DFT results

clean W(100), one impact of a neutral 25 eV He atom, incident along the normal, on a line that passes 0.90 Å from W at the top and 1.31 Å from W 1.5 Å below the top, slab at 0 K
functional: r²SCAN molecular dynamics
remark: one trajectory, not a mean
He projectile depth at deepest penetration (from the topmost host atom, positive downward): 6.66 Å
r_min(projectile–W) over the trajectory: 1.06 Å
peak recoil kinetic energy of any single W atom in the slab: 1.75 eV